optB88-vdW run on antimony triselenide (Sb2Se3) in P2_1/m, No. 11, (010) slab, d_slab = 6.0 Å finished: conduction band minimum below the vacuum level = 4.80 eV; vs measured: Sb2Se3 (Pnma): electron affinity 4.15 eV
r2SCAN meta-GGA run on ordered Mg0.5Hg0.5S(010) in Cm, No. 8, d_slab = 7.6 Å finished: conduction band minimum below the vacuum level = 4.10 eV
r²SCAN+rVV10 run on ZrPbO4 in I41md, (110) surface, 4.9 Å film finished: conduction band minimum below the vacuum level = 6.20 eV
r2SCAN meta-GGA run on Ca3VN3 in Cmcm, (001) surface, 12.5 Å film finished: conduction band minimum below the vacuum level = 2.56 eV
HSE06 hybrid DFT run on NaReF6(110) in Fm-3m, No. 225, d_slab = 8.9 Å finished: conduction band minimum below the vacuum level = 6.02 eV
r2SCAN meta-GGA run on ordered Rb0.5Li0.5Br(001) in P4/nmm, No. 129, d_slab = 9.6 Å finished: conduction band minimum below the vacuum level = 1.29 eV
r2SCAN meta-GGA run on HC2N3 in Cmc21, (110) surface, 11.6 Å film finished: conduction band minimum below the vacuum level = 3.45 eV
HSEsol+SOC run on MgLa2HfO6, (11-20) slab, ~11 Å thick, outermost O replaced by S finished: conduction band minimum below the vacuum level = 3.59 eV
optB86b-vdW run on GeGaSbSe in P3m1, sheet, 1 layer (remark: doubtful) finished: conduction band minimum below the vacuum level = 4.46 eV
r2SCAN meta-GGA run on potassium tribromide (KBr3) in P-1, No. 2, (001) slab, d_slab = 14.0 Å finished: conduction band minimum below the vacuum level = 4.26 eV
DFT (PBEsol) run on La2TaN3O(100) in Immm, No. 71, d_slab = 5.9 Å finished: conduction band minimum below the vacuum level = 2.26 eV
HSEsol run on GaAl2P3 in P31m, (10-10) surface, 17.3 Å film finished: conduction band minimum below the vacuum level = 3.71 eV